DFT results

With MACE-MPA-0 (machine-learned potential), we obtain for AlCrZrC (P-6m2, no. 187) a min. optical phonon freq. at Γ (imag. as negative) of 85.20 1/cm. Calculations on Al2Ga3InN6 (P31m, no. 157) with PET-MAD-S 1.6 (machine-learned potential) yield a min. optical phonon freq. at Γ (imag. as negative) of 139.1 1/cm.